{"compound": "chalcopyrite CdP₂Si", "system": "substitutional Pb impurity at the Si site, substitution level 1/8", "observed": "undoped CdP2Si (I-42d): band gap 2.2 eV", "method": "BLYP", "computed widest gap near the Fermi level [eV]": 1.302, "computed gap between filled and empty levels [eV]": 1.302}
{"compound": "orthorhombic TiNiSi", "space_group": "Pnma", "method": "PBEsol", "density of states within about 0.4 eV of the Fermi level [states/eV per atom]": 0.533}
{"compound": "C₃GeSi", "space_group": "Imm2, No. 44", "method": "r²SCAN", "lattice constant a [Å]": 2.802, "lattice constant b [Å]": 16.17, "lattice constant c [Å]": 4.395, "density [g/cm³]": 4.561, "mean distance to the nearest neighbour [Å]": 1.737, "mean distance from Si to its 4 nearest neighbours [Å]": 1.869}
{"compound": "KNaRbSb", "space_group": "F-43m, No. 216", "method": "PET-OMat-S (machine-learned potential)", "formation energy [eV/atom]": -0.38}
{"compound": "S₄Se₄TaW₃", "space_group": "Imm2, No. 44", "system": "neutral Se on the S site (next to 1 Ta and 2 W), 24-atom simulation cell, with respect to the elemental phases", "method": "HSE06+D3(BJ)", "remark": "doubtful: it includes the strain energy of another functional's geometry", "formation energy [eV]": 0.47}
{"compound": "HfO₃Sr", "space_group": "R-3, No. 148", "system": "neutral Hf self-interstitial, 30-atom host supercell", "method": "r²SCAN", "largest shift of a host atom [Å]": 0.621}
{"compound": "delafossite CoO₂Pd", "method": "r²SCAN", "remark": "doubtful: the average over energy may be far from the value at the Fermi level itself, and can even change the other way", "density of states within about 0.4 eV of the Fermi level [states/eV per atom]": 0.196}
{"compound": "Ba₂LuO₆Sb", "space_group": "Fm-3m, No. 225", "system": "neutral Sb on the Lu site, 40-atom simulation cell, with respect to the elemental phases", "method": "MACE-MPA-0 (machine-learned potential)", "formation energy [eV]": 7.11}
{"compound": "IrPd₃Sc₂Si₄", "space_group": "C222, No. 21", "method": "r²SCAN", "lattice constant a [Å]": 5.517, "lattice constant b [Å]": 5.521, "lattice constant c [Å]": 10.46}
{"compound": "CrHfMo₂N₄", "space_group": "Pm, No. 6", "system": "neutral Hf vacancy (site 2 of 2), 32-atom simulation cell, with respect to the elemental phases", "method": "MACE-MPA-0 (machine-learned potential)", "formation energy [eV]": 1.25}
{"compound": "B₂Ba₂ClO₆Y", "space_group": "P2₁/m, No. 11", "system": "neutral O vacancy (site 3 of 4), 48-atom host supercell", "method": "r²SCAN", "mean outward shift of the defect site's first shell of neighbours [Å]": -0.196, "largest shift of a host atom [Å]": 0.198}
{"compound": "S₄SnTi", "space_group": "P-3m1, No. 164", "system": "neutral S vacancy (site 4 of 4), 36-atom host supercell", "method": "r2SCAN+D3(BJ)", "net spin moment of the cell [μB]": 2, "largest spin moment on one atom [μB]": 0.502}
{"compound": "CuNi₂(001)", "space_group": "I4₁/amd, No. 141", "system": "5.2 Å thick layer", "method": "PBEsol", "work function [eV]": 5.00}
{"compound": "HfNbSn(100)", "space_group": "I4/mmm, No. 139", "system": "6.0 Å thick layer", "method": "r2SCAN+SOC", "work function [eV]": 4.33}
{"compound": "Ti5Pd3", "space_group": "P4/mmm", "system": "(110) surface, 6.1 Å film", "method": "r²SCAN", "density of states within about 0.2 eV of the Fermi level [states/eV per atom]": 1.194}
{"compound": "AgBaMg₂Zn(100)", "space_group": "I4mm, No. 107", "system": "4.6 Å thick layer", "method": "HISS", "remark": "doubtful", "density of states within about 0.2 eV of the Fermi level [states/eV per atom]": 0.483}